| formula | system | functional | remark | Si 2p binding energy shift with respect to the same atom without the defect [eV] | Si 2p chemical shift due to initial-state effects, relative to the same atom in the defect-free system [eV] | core-hole screening contribution to the Si 2p shift with respect to the same atom in the absence of the defect [eV] |
|---|---|---|---|---|---|---|
| atomistic model 3 of SiO2 on the (001) surface of silicon | Si atom (bonded to 1 H at 1.50 Å and 4 O at 1.68 to 1.76 Å; bonded to the added H; 3.2 Å into the amorphous SiO2 from the interface) at interstitial H (charge -1; 4.5 Å into the amorphous SiO2 from the interface) in a stack | PBEsol ΔSCF on HSE06 geometries | atoms' shifts narrowly missed their lab check; one small model of the interface; the frozen core made Si's shifts 12% too large in test molecules | -2.01 | -1.77 | -0.24 |